Calculated properties

We ran r2SCAN+D3(BJ) on a nanosheet of BiSF (P3m1) (2 layers) and found that its average distance from each atom to its closest neighbor is 2.554 angstrom and its thickness between the outermost atoms is 7.315 angstrom.

When Sc4O (Pm-3m) is calculated with DFT-r2SCAN, the DOS within ~0.4 eV of E_F is 1.381 states/eV per atom.

We ran DFT-HSE06 on the (112̄0) facet of Zn₆CuPtBa₂ (R3̄m) (9.9 Å film) and found that its DOS within ~0.2 eV of E_F is 0.397 states/eV per atom.

When CuBaSb (P6₃/mmc) is calculated with DFT-r2SCAN, the volume per atom is 29.2 Å^3/atom.